{"formula": "clean tungsten (110) surface", "case": "methoxo(methyl)bis(methylcyclopentadienyl)hafnium adsorbed on a full inhibitor layer of bis(dimethylamino)dimethylsilane (bound by SiMe2(NMe2)2 → SiC4H12N* + C2H6N*; 1.3 per nm²), less one molecule per cell,, 1.48 nm² cell, gas at 10 Pa", "xc": "transition-state theory on rev-vdW-DF2//r²SCAN+rVV10", "remark": "not checked against measurements; with estimated vibrations", "log10(θ) at adsorption-desorption equilibrium for the intact molecule, 250 °C, reactions ignored": -2.2}
{"formula": "gas-phase ion-pair formation e⁻ + PhEt → Ph⁻ + C2H5⁺ + e⁻", "case": "parent molecule: ethylbenzene", "xc": "ωB97M-V//ωB97X-D3(BJ)", "remark": "not checked against measurements", "thermochemical onset at 0 K [eV]": 11.22}
{"formula": "m-HfO₂(001), clean surface", "case": "etch step *HfCl + HCl(g) → *HfCl-Cl + H (on 1 O) (HCl splitting its H-Cl bond; once the site has reacted with 1 HCl), 1.06 nm² cell", "xc": "HSE06-D3(BJ)//r²SCAN+rVV10", "remark": "not checked against measurements; the surface is metastable, as it has a lower form", "E_ads before reaction (negative = bound) [eV]": -0.31, "reaction energy relative to the separated reactants [eV]": -1.13}
{"formula": "cubic Y₂O₃", "case": "O-site N, charge +2, spin 1/2, about C1 symmetry, nucleus: Y with 6 O at 2.16 to 2.56 Å, 3.43 Å from the atom with the most spin, mean of 2 alike", "xc": "DD-PBE0 on HSE06 geometries", "N↑ − N↓ in the atom's Voronoi cell [electrons]": 0.004}
{"formula": "solid Fe(C5Me5)2", "case": "molecular crystal, space group Cmce, 2 formula units per primitive cell", "xc": "r²SCAN-D4//rev-vdW-DF2", "remark": "the same calculation in rev-vdW-DF2 missed its lab check on differences between like compounds; melting and decomposition are ignored; this method overstates metal-organics' vapor pressures, on average over tenfold", "log10 VP (Pa, 25 °C)": -1.6, "log10 VP (Pa, 125 °C)": 2.7, "log10 VP (Pa, 175 °C)": 4.0, "log10 VP (Pa, 225 °C)": 5.1, "equilibrium sublimation temperature at p = 1 Torr [K]": 382}
{"formula": "AlCl adsorbed on Rh(111)", "xc": "rev-vdW-DF2", "remark": "this method missed its lab check on binding energies", "harmonic ΔG_ads at 200 °C, 10 Pa [eV]": -2.16, "harmonic ΔG_ads at 300 °C, 10 Pa [eV]": -1.93, "harmonic ΔG_ads at 400 °C, 10 Pa [eV]": -1.69}
{"formula": "amorphous In-Ga mixed oxide with a molar In-to-Ga ratio of 2:1", "case": "In atom (bonded to 4 O at 2.07 to 2.12 Å), defect-free, quenched sample 2", "xc": "LAK on r²SCAN geometries", "remark": "such values missed their lab check, which had only other elements; a learned potential made the glass; the sign means little, as η is near 1", "¹¹⁵In quadrupolar coupling constant C_Q [MHz]": -169}
{"formula": "a (100) superlattice of rutile TiO2 and HfO2", "case": "3 and 1 cation planes in turn, stress-free, space group P2", "xc": "r²SCAN+rVV10", "remark": "not checked against measurements", "average bond length dav of Ti [angstrom]": 1.956, "minimum bond length around Ti [angstrom]": 1.884, "Ti effective coordination number": 5.7, "largest deviation of Ti from its ideal lattice site [angstrom]": 0.14, "average bond length dav of Hf [angstrom]": 2.060, "minimum bond length around Hf [angstrom]": 2.044}
{"formula": "hexagonal close-packed Ru", "case": "diffusion of Ru-site Mo via Ru vacancies, path: the lowest for long-range travel", "xc": "r2SCAN", "remark": "a rival form or path lies close; the same calculation in PBEsol missed its lab check", "lowest principal value of the migration dipole tensor, P_saddle − ⟨P_ground⟩ with the ground state averaged over its orientations (positive when it dilates the lattice) [eV]": 1.5, "second-largest eigenvalue of the migration dipole tensor P_sad − ⟨Pgs⟩, ground state averaged over its orientations, positive sign for dilation [eV]": 7.0, "largest principal value of the saddle-point elastic dipole tensor relative to the orientationally averaged ground-state dipole tensor (positive for lattice expansion) [eV]": 10.3}
{"formula": "the (31-41) twin boundary in WC-type WC", "xc": "r2SCAN", "radius of the largest sphere that contains no nucleus [angstrom]": 2.02}
{"formula": "gas-phase reaction Si(CH3)3(N(CH3)2) + Si(OH)(CH3)(OSiH3)2 → Si(CH3)(OSiH3)2(OSi(CH3)3) + HN(CH3)2", "case": "second reactant: a molecular model of a silanol beside a methyl; surface modeled: a low-k organosilicate", "xc": "transition-state theory with Eckart tunneling on ωB97M-V//ωB97X-D3(BJ)", "remark": "not checked against measurements; part of the path wasn't followed, so the barrier may be higher", "log₁₀ of the second-order rate constant (cm³ molecule⁻¹ s⁻¹) in the infinite-pressure limit at 100 °C": -21.6, "log₁₀ of the second-order rate constant (cm³ molecule⁻¹ s⁻¹) in the infinite-pressure limit at 200 °C": -20.8, "log₁₀ of the second-order rate constant (cm³ molecule⁻¹ s⁻¹) in the infinite-pressure limit at 300 °C": -20.3, "log₁₀ of the second-order rate constant (cm³ molecule⁻¹ s⁻¹) in the infinite-pressure limit at 400 °C": -19.9}
{"formula": "SiBr₂I₂_ads → SiBrI₂_ads + Br_ads on silicon-terminated tetragonal WSi₂(112)", "xc": "optB88-vdW//rev-vdW-DF2", "remark": "the same calculation in rev-vdW-DF2 missed its lab check", "apparent activation energy relative to the gas-phase reactant [eV]": -1.21}
{"formula": "coincidence interface of Rh(111) with N-terminated wurtzite AlN(000-1)", "case": "matched at 4:3 surface cells, rotated by 30°, AlN strained by -0.1% and -0.1%", "xc": "r2SCAN", "remark": "not checked against measurements; an idealized interface; its electronic or magnetic state is unsure", "work of separation for cleavage within the Rh, with its interfacial layer left attached [J/m^2]": 4.23}
{"formula": "dissociation of adsorbed SiCl₂ into adsorbed SiCl and Cl on the Si/Ti-terminated Ti₅Si₃(0001) surface", "xc": "rev-vdW-DF2", "remark": "the program warned about an electronic state; the barrier may be too low, as DFT didn't follow the whole path; the saddle is mainly another motion than the bond's breaking", "length of the breaking Si-Cl bond in the transition state [angstrom]": 3.13, "TS imaginary mode frequency with a frozen slab (absolute value) [cm⁻¹]": 19, "Q_ads^TS (Bader, net) [e]": -1.14, "E_ZPE(TS) − E_ZPE(IS) [eV]": -0.01}
{"formula": "carbon–iron neutral-atom pair in isolation", "case": "lowest electronic state found, relative to the separate atoms", "xc": "scalar-relativistic CCSD(T)", "remark": "not checked against measurements", "interatomic potential at 0.35 Å [eV]": 897.9, "interatomic potential at 0.4 Å [eV]": 643.0, "interatomic potential at 0.45 Å [eV]": 468.5, "interatomic potential at 0.5 Å [eV]": 341.4, "interatomic potential at 0.6 Å [eV]": 180.6, "interatomic potential at 0.7 Å [eV]": 95.09}
{"formula": "H₂O₂ on clean TiN(100)", "case": "coverage 0.86 per nm², intact", "xc": "r²SCAN+rVV10", "remark": "at best metastable, as a reacted form is lower in r2SCAN+rVV10", "total Bader charge summed over the adsorbate atoms, net of nuclear charge [e]": -0.08, "ΔΦ [eV]": 0.30}